Be2InGa3Sn2As8 [P-4] / DFT (r2SCAN) / r2SCAN electronic dielectric constant 11.65
Zn4HgSi5As10 [C2, No. 5] / r²SCANh / calculated E_g 1.89 eV
PbIn3Ni4TiZr3Li3 [R3m, No. 160] / hybrid DFT (HSE06) / magnetization M 0.00 Bohr magnetons per atom
Ta2Cs4S11 [Pca21, No. 29] / the Bethe-Salpeter equation (on r²SCAN's bands) / S_1 exciton binding energy (BSE) 0.967 eV / E(first non-dark singlet) − E(S_1) 0.000 meV
cubic Mo2HfO8 [P213, No. 198] / TASK / calculated difference between the minimum direct gap and the fundamental gap with the TASK functional 0.08 eV
Hg3IrO6 [R-3], (01-12) surface / DFT (r2SCAN) / surface energy 0.29 J m⁻²
Hf4AsN4Cl2 [R-3m, No. 166], (0001) facet / r²SCAN+rVV10 / electron work function 5.85 eV
WP [P-6m2], (11-22) surface / DFT (r2SCAN) / electron work function 4.69 eV
ThCN [C2/m, No. 12] / DFT (r2SCAN) / bulk elastic modulus 106 GPa
Mo2TiC2 [R-3m, No. 166] / anisotropic Eliashberg theory in PBEsol / T_c obtained by solving the anisotropic Eliashberg equations 8.7 K
Cu2Ge3O8 [C2/m, No. 12] / r²SCAN+U, with HSE06's ε∞ / low-frequency dielectric constant 10.5
Al2Fe3B2 [Cmmm, No. 65] / DFT (r2SCAN) / V/N 10.0 Å³/atom
anatase HfO2 [I41/amd] / DFT (r2SCAN) / bulk elastic modulus 195 GPa [experiment: HfO2 (PbCl2 type, Pnma): bulk modulus 340 GPa]
Y2AlMoO6 [P21/c] / HSE06, on the structure from r²SCAN+U, of the electrons alone, at long wavelengths / optical refractive index 2.068 / Δn 0.039
Cu3NaS2 [P-3m1, No. 164] / r²SCAN+rVV10 / magnetization M 0.00 Bohr magnetons per atom
WHf2B6 [R-3m, No. 166] / DFT (r2SCAN) / magnetization M 0.00 Bohr magnetons per atom